Computed values

Formula  System  Method  Remark  Closest N(ads)–Ir(surf) contact [Å]
N atom adsorbed on Ir(111) at a Cl precoverage of 7.8 nm⁻²  surface cell area 1.03 nm²  rev-vdW-DF2  the layer rearranges into a higher form than its reference, and a lower one may exist; the search may have missed a lower arrangement of the layer  1.96